Calculated properties

When NaAl(PO4)F in C2/c is calculated with r2SCAN, the 3p-projected electron count per Al site in the occupied bands is 0.7, the band center ε_3p − E_VBM of occupied Al states is -5.71 eV, the 3p-projected electron count per P site in the occupied bands is 1.1, the band center ε_3p − E_VBM of occupied P states is -5.27 eV, the 2p-projected electron count per O site in the occupied bands is 5.1 and the band center ε_2p − E_VBM of occupied O states is -2.81 eV.